[PBE0-D3(BJ) on r2SCAN+rVV10 geometries] non-crystalline La2Si2O7, one Ne atom, at one cell's bottleneck, in a ring of 3 La, 1 Si and 4 O atoms, centred 1.3 Å from the nearest atom of the undisturbed glass, closest contact Ne to O 2.42 Å (remark: not checked against measurements; a learned potential made the glass; bonds of the glass change; a structure isn't fully relaxed): migration energy E_m (deepest site to the peak of the lowest-barrier path across the glass) = 1.61 eV